{"formula": "Rh at an Cu site in a-Cu50Zr50", "case": "mean over sites", "xc": "r2SCAN", "remark": "not checked against measurements; a learned potential made the glass; sites were chosen for an easy hop of the host's atom", "binding energy to a neighboring Cu vacancy (positive = attractive) [eV]": 0.15}
{"formula": "Au on Cu's site in amorphous Cu50Ta50", "case": "mean over sites", "xc": "r2SCAN", "remark": "not checked against measurements; a learned potential made the glass; only 2 sites gave a value; sites were chosen for an easy hop of the host's atom", "binding energy to a neighboring Cu vacancy (positive = attractive) [eV]": 0.13, "migration barrier into a neighboring Cu vacancy [eV]": 0.62}